compound  space group  theory  remark  enthalpy of mixing ΔH_mix from the Pm-3m end members MgSc and MgAg [meV/atom]
AgSc3Mg4  Im-3m, cubic  SevenNet-l3i5 (machine-learned potential)  doubtful: the cell and its end members may not have kept one structure  71.24